DFT results

- SrCu2Al3 (Cmcm, No. 63), neutral native copper interstitial (Cu_i), pure-element reservoirs, 24-atom supercell: r²SCAN+SOC (remark: doubtful: it includes the strain energy of another functional's geometry) formation energy 1.68 eV
- Y2HfPt3Si4 (P-4m2, No. 115), neutral native hafnium interstitial (Hf_i), pure-element reservoirs, 30-atom supercell: DFT-HSE06 (remark: doubtful: it includes the strain energy of another functional's geometry) formation energy 3.20 eV
- Ag8P (I4/mmm, No. 139), neutral interstitial hydrogen atom (H_i), 27-atom simulation cell, Ag-rich chemical potentials: MS1 (remark: doubtful: it includes the strain energy of another functional's geometry) formation energy 0.76 eV
- Sc2FeAl4Si2 (I4/mmm, No. 139), neutral vacancy on the aluminum sublattice (V_Al), pure-element reservoirs, 36-atom supercell: MACE-MPA-0 (machine-learned potential) formation energy 2.20 eV
- CdZn5S6 (R3), neutral Li interstitial, 24-atom cell, from the pure elements: DFT-PBEsol formation energy 0.84 eV
- Ru5Rh7 (P2/m, No. 10), neutral interstitial helium atom (He_i), 24-atom simulation cell, Ru-rich chemical potentials: SevenNet-0 (machine-learned potential) formation energy -0.17 eV
- ordered InSe0.5S0.5, neutral vacancy on the selenium sublattice (V_Se) in a sheet, pure-element reservoirs, 32-atom supercell: PET-OMat-S (machine-learned potential) formation energy 2.12 eV
- ordered Ga0.375Al0.625P (Amm2, No. 38), neutral interstitial hydrogen atom (H_i), pure-element reservoirs, 32-atom supercell: MACE-MPA-0 (machine-learned potential) formation energy 1.24 eV